crystal; space group; case; functional; remark; result
gas-phase dissociative electron attachment e⁻ + YEtCl2 → YCl2 + C2H5⁻; -; -; r²SCAN-D4//ωB97X-D3(BJ); not checked against measurements; thermochemical threshold energy at 0 K 3.07 eV
amorphous In-Ga-Zn oxide (In:Ga:Zn = 1:2:1); -; "Zn atom (neighbours O at 1.89, 1.99 and 2.01 Å; nearest metal Ga at 2.91 Å; 1.77 Å from the defect) at an O vacancy (charge +1; the missing O was bonded to 2 Ga and 1 Zn; nearest metals Zn at 1.8 Å, Ga at 1.9 Å, Ga at 2.3 Å, Ga at 2.9 Å and Ga at 3.6 Å)"; DFT-r2SCAN; "not checked against measurements; a learned potential made the glass; the isotropic part lacks core polarization; this form is never the stable one in HSE06"; "isotropic ⁶⁷Zn hyperfine coupling 115 MHz; principal ⁶⁷Zn hyperfine value (smallest in size) 104 MHz; principal ⁶⁷Zn hyperfine value (middle in size) 109 MHz; principal ⁶⁷Zn hyperfine value (largest in size) 131 MHz"
In interstitial in a-SiO2; -; cell average, taking the minimum-energy configuration from each cell; PBEsol on r²SCAN geometries; "not checked against measurements; a learned potential made the glass"; transition level above valence band (+1/0) 4.70 eV
gas-phase dissociative electron attachment e⁻ + SiMe3(iBu) → SiMe3⁻ + iBu; -; -; r²SCAN-D4//ωB97X-D3(BJ); not checked against measurements; thermochemical threshold energy at 0 K 2.75 eV
bare Mo(110); -; "MoO2Cl2 adsorbed on a full inhibitor layer of (diethylamino)trimethylsilane (bound by SiMe3(NEt2) → C4H10N* + SiC3H9*; 1.3 per nm²), 1.54 nm² cell"; transition-state theory on optB88-vdW//r²SCAN+rVV10; "not checked against measurements; with estimated vibrations"; "Arrhenius activation energy of molecular desorption (400 °C) 1.10 eV; log10 of the rate constant of molecular desorption in s⁻¹ (250 °C) 7.5; log10 of the rate constant of molecular desorption in s⁻¹ (400 °C) 9.9; log10 of the rate constant of molecular desorption in s⁻¹ (550 °C) 11.4"
cubic CoSi2 (cobalt silicide); Fm-3m; S substituting for Co; PBEsol + defect scattering theory; not checked against measurements; residual resistivity in the dilute limit 12.2 μΩ cm per at.%
loss of one Ru atom from Ru(NH3) to give NH3 in the gas phase; -; -; B2GP-PLYP-D3(BJ)//ωB97X-D3(BJ); "not checked against measurements; a ground state's spin is unsure; an atom's spin-orbit lowering may be too small"; bond dissociation energy at 0 K 0.39 eV
silanol-terminated SiO2 (α-cristobalite, (101) face) with 4.9 single ≡Si–OH sites per nm²; -; "O atom (in C3H9O3Si; bonded to 2 O) of the adsorbed product of the step O-SiMe3* + O3 → O-SiMe2(CH2-OOOH)* (earlier: SiMe3(NMe2) binds at O-H and loses NMe2 as HNMe2), adsorbate coverage of 0.61 per nm²"; PBEsol ΔSCF on r²SCAN+rVV10 geometries; "not checked against measurements; the product may have lower forms; less sure, as electrons probably drifted into a level that the hole pulls down"; core-level O 1s binding-energy shift (relative to O bonded to 2 O in gaseous O3) -6.75 eV